Formula, Functional, Remark, Result
WTe2 on PtSSe, r2SCAN+rVV10 with HSE06 band edges, this method failed a lab check: barrier for holes, hole barrier from the lower sheet into the upper -1.21 eV
F-43m GaAs(111)B on P63mc CdS(10-10), r2SCAN+rVV10 with HSE06 band edges, -, valence offset (film less substrate) 1.28 eV; conduction offset (film less substrate) 0.395 eV
"monoclinic Ga2O3 (100) covered by LaOF (100), lattice match 2", r2SCAN+rVV10, -, work of separation 0.825 J/m²; shortest distance across 1.93 Å; interface dipole -1.35 eV
CsGeI3 (11-20)/K3AuO (110) stack, r2SCAN+rVV10 with HSE06 band edges, -, valence offset (film less substrate) -0.455 eV; conduction offset (film less substrate) -0.794 eV
La4Ti3O12 (0001) covered by Hf (0001), r2SCAN+rVV10, -, shortest distance across 2.22 Å; interface dipole 2.61 eV
ZrNBr/In2Se3-tet vdW heterojunction, r2SCAN+rVV10 with HSE06 band edges, this method failed a lab check: barrier for holes, hole barrier from the lower sheet into the upper 1.52 eV
"Li3NbO4 (100)/Ge (100) stack, lattice match 2", r2SCAN+rVV10 with HSE06 band edges, -, valence offset (film less substrate) -4.01 eV; conduction offset (film less substrate) 0.807 eV
BaSiN2 (010)/RbHgF3 (110) stack, r2SCAN+rVV10 with HSE06 band edges, -, valence offset (film less substrate) 1.55 eV; conduction offset (film less substrate) 3.46 eV
PtSe2 (0001) covered by Zr2Ni (101), r2SCAN+rVV10, -, work of separation 2.56 J/m²; shortest distance across 2.33 Å; contact potential -1.37 eV
Au (111) on an YF3 (010) substrate, r2SCAN+rVV10, this method failed a lab check: a work of adhesion's change between two substrates, work of separation 0.380 J/m²; work of adhesion (at most twice the metal's surface energy) 0.377 J/m²; contact angle 134 degrees
Bi (0001) on a LaInO3 (100) substrate, r2SCAN+rVV10 with HSE06 band edges, -, electron barrier 1.69 eV
ScOBr/HfSe2 vdW heterojunction, r2SCAN+rVV10 with HSE06 band edges, this method failed a lab check: barrier for holes, hole barrier from the lower sheet into the upper 2.22 eV
P21/c Co2Al9(001) on P4/nmm PrSF(001), r2SCAN+rVV10, -, shortest distance across 2.33 Å; interface dipole -0.141 eV
Ar (100)/Ca4Sb2O (001) stack, r2SCAN+rVV10 with HSE06 band edges, -, valence offset (film less substrate) -7.41 eV; conduction offset (film less substrate) 1.64 eV
R-3c Al2O3(11-23) on Fm-3m MgS(100), r2SCAN+rVV10, -, work of separation 1.32 J/m²; shortest distance across 2.02 Å; interface dipole -0.959 eV
NaI (110) covered by SiO2 (101) (P43212), r2SCAN+rVV10, -, work of separation 1.18 J/m²; shortest distance across 2.10 Å; interface dipole 2.25 eV